DFT results

formula & space group & case & theory & remark & r$_{min}$(Li–F), charge state q = +1 [angstrom] \\
\hline
calcium fluoride (CaF$_2$) & Fm$\bar{3}$m & lithium at an interstitial site & DD-RSH-CAM & this charge state isn't settled & 2.17 \\